Simulation summary

Compound; Case; Method; Remark; Vertical ionization potential [eV]; IE_ad [eV]; EA (vertical) [eV]; Adiabatic electron affinity [eV]; Vertical electron detachment energy of the anion [eV]
gaseous GeMe(vinyl); name: methyl(vinyl)germanium; PBE0-D3(BJ)//ωB97X-D3(BJ); not checked against measurements; 8.17; 7.71; 0.66; 0.83; 0.91